PET-OMat-S (machine-learned potential) run on ScGa2AlN4 in P-42m, #111, -2.4% biaxial strain in the (100) plane finished: mean atomic volume = 12 Å³ per atom
DFT-PBEsol run on NiAgCu3 in Imm2, #44, +3% biaxial strain in the (001) plane finished: mean atomic volume = 13 Å³ per atom